Calculated properties

## Rh2 Sb2 Sr3 (Pbcm)
r2SCAN results
ΔH_f: -0.92 eV/atom

## Ga2 Se5 (C2/m)
r²SCAN+rVV10 results
ΔH_f: -0.46 eV/atom

## ZnInON (P3m1)
r2SCAN results
ΔH_f: -0.81 eV/atom

## V4AlC3 MAX phase (P63/mmc)
r2SCAN results
ΔH_f: -0.61 eV/atom

## Ga1 O6 Ta1 Ti1 (P42nm)
HSE06 results
ΔH_f: -2.73 eV/atom

## Ba1 K2 Sn1 Te4 (I-42m)
r2SCAN results
ΔH_f: -1.16 eV/atom

## Hf3SiC2 (P63/mmc)
r2SCAN results
ΔH_f: -0.96 eV/atom

## Ga1 Nb1 Ti1 (P63/mmc)
r2SCAN results
ΔH_f: -0.47 eV/atom

## L12 TaCo3
r2SCAN results
ΔH_f: -0.08 eV/atom

## B2 Ba1 O7 Sb2 (P21/m), treated as non-magnetic
r2SCAN results
ΔH_f: -2.24 eV/atom

## Bi1 Li3 O4 (Pmn21)
r2SCAN results
ΔH_f: -1.64 eV/atom

## Sr2NI (strontium nitride iodide) (R-3m)
r²SCAN+rVV10 results
ΔH_f: -1.35 eV/atom